According to vdW-DF2, ordered MgS<sub>0.25</sub>Se<sub>0.75</sub> (space group Pm-3m) (uniaxial strain ∥ [001]: -1.5%, transverse dimensions constant) has a ΔE vs. the undeformed cell of 1.633 meV atom⁻¹ and an axial stress under uniaxial loading (tensile positive) of -1.648 GPa.

At the DFT (r2SCAN) level, Ga3NP2 (space group P63mc) shows a lowest optical phonon frequency at Γ (imaginary shown as negative) of 52.29 1/cm.

Measurements on BaMoO4 (I41/a) find a density of 4.975 g/cm³ (298 K). At the DFT (r2SCAN) level, BaMoO<sub>4</sub> (space group I4<sub>1</sub>/amd) shows a lattice parameter along the a axis of 8.018 Å, a unit-cell parameter c of 7.139 Å, a density of 4.302 g/cm^3 and an average nearest-neighbor distance of 1.925 Å.

In the lab, unstrained CrPt3 (Pm-3m) shows an ordered moment of 2.22 μB (for Cr, 300 K, ordered alloy). According to MS2, L12 CrPt<sub>3</sub> ((110) plane strained biaxially by +2.25%) has a N(E) within ~0.2 eV of E<sub>F</sub> of 1.060 states/eV per atom, a Fermi-surface average of v<sub>F</sub> of 2.941 10⁵ m/s, a spin polarisation in the vicinity of the Fermi level of 48.51 %, a maximum spin magnetic moment on a single atom of 2.836 μB, a ΔE vs. the undeformed cell of 21.67 meV atom⁻¹ and a mean in-plane stress σ<sub>∥</sub> (positive = tensile) of 10.18 GPa.